| Formula | Space group | Theory | Photon energy at which the direct absorption coefficient reaches 1 μm⁻¹ [eV] | Calculated absorption edge offset above Eg [eV] | Photon energy at which the direct absorption coefficient reaches 10 μm⁻¹ [eV] | Optical absorption coefficient for vertical transitions at a wavelength of 589 nm [per μm] | Maximum theoretical PV efficiency for a 0.5-micrometer-thick absorber (direct absorption only) [%] |
|---|---|---|---|---|---|---|---|
| Sr2ZnO2IBr | I4mm, No. 107 | r²SCAN+rVV10 shifted to the HSE06 gap | 4.46 | 1.30 | 5.10 | 0.00 | 0.0 |
| AlBr3·6H2O | R-3c, No. 167 | r²SCAN+rVV10 shifted to the HSE06 gap | 5.78 | 0.22 | 6.85 | 0.00 | 0.0 |
| MgCoF4 | I41md | r²SCAN+U shifted to the HSE06 gap | 6.43 | 1.24 | 8.00 | 0.00 | 0.0 |
| C13H20BNO2 | P-1, No. 2 | r²SCAN+rVV10 shifted to the HSE06 gap | 5.15 | 0.08 | 5.24 | 0.00 | 0.0 |
| CaSn(OH)2Br2 | P3m1, No. 156 | r²SCAN shifted to the HSE06 gap | 4.20 | 0.98 | 4.21 | 0.00 | 0.0 |
| Na4ThS4 | C2/m, No. 12 | r²SCAN+rVV10 shifted to the HSE06 gap | 3.61 | 0.13 | 4.06 | 0.00 | 0.8 |
| C5H4N2O5Pb | P21/c, No. 14 | r²SCAN+rVV10 shifted to the HSE06 gap | 3.94 | 0.10 | 4.19 | 0.00 | 0.1 |
| NaAc2NbO6 | P21/c, No. 14 | r²SCAN shifted to the HSE06 gap | 5.33 | 0.22 | 5.46 | 0.00 | 0.0 |
| Sr3Te4O11 | P-1, No. 2 | r²SCAN shifted to the HSE06 gap | 4.44 | 0.06 | 4.85 | 0.00 | 0.0 |
| Cs2TiOF4 | Cmcm, No. 63 | r²SCAN shifted to the HSE06 gap | 6.61 | 0.08 | 7.59 | 0.00 | 0.0 |
| C12H12O6P2Pb | C2/c | r²SCAN+rVV10 shifted to the HSE06 gap | 5.37 | 0.02 | 5.39 | 0.00 | 0.0 |
| LaAl3H12 | R-3m, No. 166 | r²SCAN shifted to the HSE06 gap | 5.20 | 0.43 | 5.66 | 0.00 | 0.0 |
| Pb2ThF8 | C2/m, No. 12 | r²SCAN+rVV10 shifted to the HSE06 gap | 6.69 | 0.17 | 7.03 | 0.00 | 0.0 |
| LiScSnF6 | P312, No. 149 | r²SCAN shifted to the HSE06 gap | 5.84 | 0.16 | 5.85 | 0.00 | 0.0 |
| Ba7Hf(BO3)6 | R-3, No. 148 | r²SCAN shifted to the HSE06 gap | 6.32 | 0.32 | 6.51 | 0.00 | 0.0 |
| BaIn2ZrCl8 | P2/m, No. 10 | r²SCAN+rVV10 shifted to the HSE06 gap | 2.94 | 0.29 | 3.02 | 0.00 | 5.1 |